First-principles data

Formula; Space group; System; Theory; Remark; Result
amorphous ternary oxide containing indium and zinc in a mole ratio of 1 to 2; -; "O atom (bonded to 4 Zn; 3.00 Å from the defect) at an O vacancy holding one H (charge +1; as H on metal; the missing O was bonded to 1 In and 3 Zn; nearest metals Zn at 1.6 Å, Zn at 2.3 Å, In at 2.3 Å, Zn at 2.9 Å and Zn at 3.6 Å)"; DFT (r2SCAN); "such values missed their lab check; a learned potential made the glass; includes a lasting rearrangement of the glass"; "quadrupole coupling C_Q of ¹⁷O 2.35 MHz; field-gradient asymmetry η 0.63"
Mg-Ge co-doped wurtzite AlN with 12.5% Mg and 12.5% Ge on the cation sites; -; stress-free, one quasi-random Al36Mg6Ge6N48 cell, single domain; DFT-LDA; not checked against measurements; "piezoelectric constant e33 1.54 C/m²; piezoelectric constant e31 -0.63 C/m²; piezoelectric constant e15 -0.37 C/m²; piezoelectric constant e31,f of a clamped film -1.12 C/m²"
hexagonal indium nitride InN; P6₃mc; I1 stacking fault on (0001), repeated every 49 Å; TASK on r2SCAN geometries; not checked against measurements; calculated band gap without the fault 0.598 eV
Ca-Hf co-doped wurtzite AlN with 8.33% Ca and 8.33% Hf on the cation sites; -; (0001) film at +3% biaxial strain, one quasi-random Al40Ca4Hf4N48 cell, single domain; DFT (PBEsol); not checked against measurements; "elastic constant C11 275 GPa; elastic constant C12 108 GPa; elastic constant C13 111 GPa; elastic constant C33 191 GPa; elastic constant C44 107 GPa"
gas-phase reaction Ga(mmp) → Ga + mmp; -; mmp: 1-methoxy-2-methyl-2-propoxo; a collision-limit estimate on CCSD(T)//PBE0-D3(BJ); not checked against measurements; "log10 of an upper bound on the high-pressure rate constant in s⁻¹ (200 °C) -30.9; log10 of an upper bound on the high-pressure rate constant in s⁻¹ (300 °C) -22.5; log10 of an upper bound on the high-pressure rate constant in s⁻¹ (400 °C) -16.6"
a-InGaZnO (In:Ga:Zn = 2:1:3); -; "O atom (bonded to 1 In, 1 Ga and 1 Zn; 3.83 Å from the defect) at interstitial H (charge -1; as a hydroxyl; nearest metals Zn at 2.4 Å, Zn at 2.6 Å, In at 2.7 Å, In at 2.7 Å and Zn at 2.8 Å)"; HSE06 on r2SCAN geometries; "such values missed their lab check; a learned potential made the glass; it may ionize in a larger cell; metals trap two of the electrons, and in HSE06 such forms are almost never as stable as charge +1; includes a lasting rearrangement of the glass"; quadrupole coupling C_Q of ¹⁷O 4.70 MHz
La-Nb co-doped m-HfO₂ (P21/c), 6.25 cat% La and 6.25 cat% Nb; -; clamped to the polar phase's (001) plane at 0% biaxial strain, in its own lowest orientation, one quasi-random Hf28La2Nb2O64 cell; r2SCAN+rVV10; -; "effective coordination number of O 3.3; mean bond length of O 2.127 Å"
cubic intermetallic RhAl; Pm-3m; freestanding [110]-oriented nanowire, 0.57 nm in diameter,, 8 atoms per repeat, as Al4Rh4; DFT (r2SCAN); -; "mean change in bond length on relaxing from the ideal cut -3.1 %; largest distance between nuclei across the wire 4.5 Å"
gas-phase dissociative electron attachment e⁻ + AcOEt → OEt⁻ + CH3CO; -; parent molecule: ethyl acetate; CCSD(T)//ωB97X-D3(BJ); not checked against measurements; thermochemical threshold energy at 0 K 2.59 eV
a-Si₃N₄ with 4.3 NH₂/nm² and 4.3 NH/nm²; -; O atom (bonded to O, and to Si of the surface) of intact adsorbed O3, coverage 0.86 per nm²; HSE06 ΔSCF on r2SCAN+rVV10 geometries; "not checked against measurements; one small patch, and a learned potential made the glass; the surface is metastable, as it has a lower form; at best metastable, as a reacted form is lower; less sure, as electrons probably drifted into a level that the hole pulls down"; core-level O 1s binding-energy shift (relative to O bonded to O in gaseous O3) -5.12 eV
single manganese atom on free-standing graphene with a C monovacancy under a 2% biaxial tensile strain; -; where it lands; r2SCAN+rVV10; -; "Bader charge of Mn 1.05 e; Hirshfeld moment of Mn 2.84 μB; net spin moment 3 μB; shortest Mn-C distance 1.83 Å"
the reaction Ru(CH3CH)Cp(CO)2* → RuCp(CO)2* + CH3CH* on Ru(0001); -; -; harmonic transition-state theory on optB88-vdW//rev-vdW-DF2; "the same calculation in rev-vdW-DF2 missed its lab check on barriers; the barrier may be too low, as DFT didn't follow the whole path"; "log10 of the forward rate constant in s⁻¹ (200 °C) 12.4; log10 of the forward rate constant in s⁻¹ (300 °C) 12.5; log10 of the forward rate constant in s⁻¹ (400 °C) 12.6; log10 of the backward rate constant in s⁻¹ (300 °C, per site at unit coverages) 2.9"
monoclinic HfO₂(-111) hydroxylated to 2.3 OH/nm² at terminal sites and 2.3 OH/nm² at bridging sites; -; aniline adsorbed, 1.31 nm² cell; r2SCAN+rVV10; not checked against measurements; molecular adsorption energy (negative if bound) -1.69 eV
interstitial H in amorphous In-Ga oxide (In:Ga = 2:1); -; mean over sites; HISS; "a learned potential made the glass; not checked against measurements; some of its traps are shallow in r2SCAN, and may ionise in a larger cell"; energy as a hydroxyl beside two trapped electrons less that as a hydride (charge -1) 0.01 eV
α-cristobalite SiO2(101) with 4.9 single silanols per nm²; -; band of the bend of OH bonded to Hf (2 modes per cell) at the reacting site after the step Hf-O-H* + SiH3(NiPr2) → Hf-O-SiH3* + HNiPr2 (earlier: HfCl4 binds at O-H and loses Cl as HCl, then H2O replaces the grafted group's Cl with OH, releasing HCl (three times)), 1.6 nm² cell; r2SCAN+rVV10; "not checked against measurements; the product may have lower forms; less sure, as it couples to atoms that were held"; infrared intensity (per cell, field normal to the surface) 32 km/mol
orthorhombic nickel silicide NiSi; Pnma; helium interstitial migration, on the way He takes a site of Si and pushes that atom out, at the highest saddle for diffusion in three dimensions, He next to 2 Ni and 1 Si, host Si displaced off the lattice sites; DFT (r2SCAN); rough, from a coarse k-mesh; relaxation volume 12.6 Å³
MgAl₂O₄ spinel; -; Mo_Al; G₀W₀@r2SCAN + r2SCAN relaxation energies; "less sure for a partly filled d or f shell; an unsure finite-size correction; the host's gap may be too narrow; not converged with the cell's size; not checked against measurements"; transition level above valence band (+3/+2) 1.74 eV
the gas-phase protolysis MoO2Cl2 + HCOOH → MoO2(HCOO)Cl + HCl; -; -; transition-state theory with Eckart tunneling on CCSD(T)//ωB97X-D3(BJ); "the same calculation in ωB97M-V missed its lab check on rates; its basis overbinds saddles with such heavy atoms, so the barrier is probably too low"; "log10 of the rate constant in cm³ molecule⁻¹ s⁻¹ (100 °C, high-pressure limit) -18.6; log10 of the rate constant in cm³ molecule⁻¹ s⁻¹ (200 °C, high-pressure limit) -17.7; log10 of the rate constant in cm³ molecule⁻¹ s⁻¹ (300 °C, high-pressure limit) -17.2; log10 of the rate constant in cm³ molecule⁻¹ s⁻¹ (400 °C, high-pressure limit) -16.7"
Nb(110) with 0.8×10¹⁴ Cl/cm² on its terrace; -; etch step *NbO + *Cl → NbOCl(g) (the Nb is an adatom, and takes Cl from the terrace), 1.23 nm² cell; transition-state theory on rev-vdW-DF2//r2SCAN+rVV10; "not checked against measurements; its electronic state is in doubt; the products lie above the transition state; the saddle may be that of another motion"; "log10 of the rate constant of crossing the barrier in s⁻¹ (25 °C) 6.1; log10 of the rate constant of crossing the barrier in s⁻¹ (250 °C) 8.9; log10 of the rate constant of crossing the barrier in s⁻¹ (600 °C) 10.4"
gaseous ZrCpF; -; name: (cyclopentadienyl)fluorozirconium; ωB97X-D3(BJ); -; "Hirshfeld charge on the Zr atom 0.48 e; Hirshfeld charge on the cyclopentadienyl ligand -0.15 e; Hirshfeld charge on the F atom -0.33 e; Hirshfeld spin population on the Zr atom 1.72; Hirshfeld spin population on the cyclopentadienyl ligand 0.26; Hirshfeld spin population on the F atom 0.02"
tetragonal (P42/nmc) Hf0.5Zr0.5O2 with Ga on 6.25% of the cation sites and compensating vacancies on 1.56% of the O sites; -; clamped to the polar phase's (111) plane at 0% biaxial strain, in its own lowest orientation, one quasi-random Hf15Zr15Ga2O63 cell; DFT (r2SCAN); "not checked against measurements; the tetragonal cell is distorted, and is tetragonal only on average"; "shortest edge of the pseudocubic cell 5.067 Å; middle edge of the pseudocubic cell 5.079 Å; longest edge of the pseudocubic cell 5.216 Å"
cubic diamond (C); -; Znᵢ, neutral; hybrid DFT (HSE06); from a small supercell, whose images affect the defect strongly; "distance from Zn to C (the 5th nearest C) 1.90 Å; stretching force constant between Zn and C (the 5th nearest C) 11.3 eV/Å²"
polar orthorhombic (Pca21) HfO2 with Y on 12.5% of the cation sites, Ce on 6.25% of the cation sites and compensating vacancies on 3.12% of the O sites; -; stress-free, one quasi-random Hf26Y4Ce2O62 cell, uniform polarization reversal with oxygen crossing the cation planes, through Pbcm; HSE06 on r2SCAN+rVV10 geometries; the polar phase is strongly distorted; calculated band gap (at the transition state) 3.49 eV
reaction cyclo[CH2CH2CH2CH2CHCH]* → cyclo[CH2CH2CH2CHCHCH]* + H* on Si-terminated C49-TiSi2(021) (axes a < c < b); -; -; rev-vdW-DF2; "not checked against measurements; the surface itself rearranges"; reaction energy (each species adsorbed separately) 0.14 eV
Ge_i in amorphous SiO₂; -; Fermi level at mid-gap; HSE06 on r2SCAN geometries; "not checked against measurements; a learned potential made the glass; no lower charge was tried"; most stable charge state 1 e
gas-phase dissociative ionization e⁻ + GeMe3(NMe2) → GeMe2(NMe2) + CH3⁺ + 2 e⁻; -; -; r2SCAN-D4//ωB97X-D3(BJ); not checked against measurements; thermochemical threshold energy at 0 K 13.12 eV
H interstitial in amorphous In-Zn-O (In:Zn = 5:1); -; 174-atom sample no. 4, Fermi level at the conduction band minimum, against ½H2; HSE06 (relaxed in HSE06); "a learned potential made the glass; not checked against measurements"; "formation energy at the most stable site (charge +1) -1.68 eV; formation energy at the most stable site (charge -1, counting only the hydride at -1) 0.93 eV"
Ta(CH3)Cl2 adsorbed on Si-terminated TaSi2(10-12); -; -; rev-vdW-DF2; the surface itself rearranges; "longest C-H bond length within the adsorbate 1.12 Å; longest Ta-Cl bond length within the adsorbate 2.50 Å"
bare TiN(100) slab; -; "reaction [C4H7O]* + Mo(PhEt)2 → [C4H7O]Mo(PhEt)* + PhEt (Mo(PhEt)2 = bis(ethylbenzene)molybdenum) at a full inhibitor layer of butanal (bound by butanal → C4H7O* + ½ H2; 5.6 per nm²), 1.78 nm² cell, gas at 10 Pa"; transition-state theory on rev-vdW-DF2//r2SCAN+rVV10; "not checked against measurements; a higher saddle may lie on the way; from a constrained structure, not a true saddle; its electronic state is in doubt; with estimated vibrations"; "Arrhenius activation energy of the reaction from the adsorbed state (250 °C) 4.81 eV; log10 of the rate constant of the reaction from the adsorbed state in s⁻¹ (250 °C) -33.5; log10 of the reverse rate constant in s⁻¹ (250 °C) -4.4"
aluminum nitride AlN; P6₃mc; ordered substitutional alloy with Sn occupying 1/8 of the Al sites, wurtzite structure, neutral Al7SnN8 cell of symmetry P3m1; DFT (PBEsol); -; "mean lattice constant a (of the host's cell) 3.169 Å; mean lattice constant c (of the host's cell) 5.147 Å"
cubic intermetallic IrAl; Pm-3m; chlorine interstitial migration, under 1 bar each of HCl and H2, as if the solution stayed dilute and no compound formed; RPBE + harmonic transition-state theory on rescaled r2SCAN geometries and vibrations; "not checked against measurements; the real crystal is probably full of vacancies, unlike this ideal one; the small cell strains the interstitial, raising its energy; the small cell strains the saddle, raising its energy"; "log10 of the permeability in atoms/(m s) (100 °C) -110.1; log10 of the permeability in atoms/(m s) (400 °C) -53.4; log10 of the permeability in atoms/(m s) (800 °C) -27.0"
amorphous RuO₂ film on Ru(0001) bearing 3.8 OH/nm² (model of the native oxide on Ru); -; "reaction Ru(tmm)(CO)3 → Ru(tmm)(CO)2* + CO (Ru(tmm)(CO)3 = tricarbonyl(trimethylenemethane)ruthenium) at a full inhibitor layer of butanethiol (bound by BuSH + OH* → C4H9S* + H2O; 3.8 per nm²), 1.57 nm² cell, gas at 10 Pa"; transition-state theory on rev-vdW-DF2//r2SCAN+rVV10; "not checked against measurements; a higher saddle may lie on the way; from a constrained structure, not a true saddle; its electronic state is in doubt; one patch of a glass that a learned potential made; other bonds change too; the true top may be higher; with estimated vibrations"; log10 of the rate constant of the reaction from the adsorbed state in s⁻¹ (250 °C) -17.8